{"compound": "Pb3 Se4 Zn1", "space_group": "Pm-3m, No. 221", "method": "DFT-LDA", "remark": "doubtful: the cell and its end members may not have kept one structure", "energy of mixing from PbSe and ZnSe in the Fm-3m structure [meV/atom]": 103.0}